Calculated properties

crystal; space group; method; result
Pd2Te; I4/mmm; DFT-r2SCAN; "C_abs/V of a small sphere in water (400–700 nm) 21 μm²/μm³; C_abs/V of a small sphere in water (700–1350 nm) 7.3 μm²/μm³"
Am3O7U; Cmcm; r2SCAN+U; atomic volume 15 Å^3/atom